First-principles data

diamond cubic silicon in Fd3̄m, no. 227, Al–Al defect pair (Al_Si–Al_Si), charge -1, spin 1/2, about D3d symmetry, nucleus: Si with 4 Si at 2.34 to 2.36 Å, 3.89 Å from the atom with the most spin, mean of 12 alike by DD-PBE0 on HSE06 geometries → Voronoi spin population of the atom 0.000 electrons